| formula | theory | remark | result |
|---|---|---|---|
| tetragonal Ti₅Se₄(100) on top of cubic Sc₂O₃(110) | r²SCAN+rVV10 with HSE06 band edges | this method failed a lab check: a barrier's change between two metals on one substrate | Φ_Bn 1.57 eV; Φ_Bp 4.12 eV |
| Zr₂Ga/InAs(100) stack | r²SCAN with HSE06 band edges | this method failed its lab check | Φ_Bn -0.59 eV; Φ_Bp 0.84 eV |
| hexagonal close-packed Os(0001) on top of monoclinic Nb₂O₅(100) | r²SCAN+rVV10 with HSE06 band edges | this method failed a lab check: a barrier's change between two metals on one substrate | Φ_Bn 1.08 eV; Φ_Bp 3.03 eV |
| Mo(110)/ML MoS₂ | r²SCAN+rVV10 with HSE06 band edges | this method failed a lab check: a barrier's change between two contacts, against spectra | Φ_Bn 0.715 eV; Φ_Bp 1.362 eV |
| R-3m PdCoO2(01-12) on Imma BaPbO3(100) | r²SCAN+rVV10 with HSE06 band edges | this method failed a lab check: a barrier's change between two metals on one substrate | Φ_Bn -0.79 eV; Φ_Bp 1.30 eV |
| amorphous Ga0.6Sr0.4O1.3 on GaN | r²SCAN with hybrid band edges | a learned potential made the glass; this method failed a lab check: barrier for electrons | ΔE_c (Ga₀.₆Sr₀.₄O₁.₃ relative to GaN) 0.824 eV |
| V₃Ge/GaSb(100) stack | r²SCAN with HSE06 band edges | this method failed its lab check | Φ_Bn 0.44 eV; Φ_Bp 0.10 eV |
| amorphous Ba₀.₆Zr₀.₄O₁.₄/GaN | r²SCAN with hybrid band edges | a learned potential made the glass; this method failed a lab check: barrier for electrons | ΔE_c (Ba₀.₆Zr₀.₄O₁.₄ relative to GaN) 1.749 eV |